Calculated properties

With DFT-r2SCAN, we obtain for the Si-H pair (Si on Ru's site and interstitial H) in Ru (space group P63/mmc) (96-site supercell, 3.55 Å apart, sharing 2 host neighbours, H beside 6 Ru) a V_rel(pair) − ΣV_rel(isolated defects) of -0.1 Å3, a maximum displacement d_max of the host atoms of 0.04 angstrom, a partial charge on silicon from Bader analysis of 0.35 e, a shortest silicon-ruthenium distance of 2.63 angstrom, a displacement of Si from the ideal lattice site of 0.01 angstrom and a partial charge on hydrogen from Bader analysis of -0.20 e.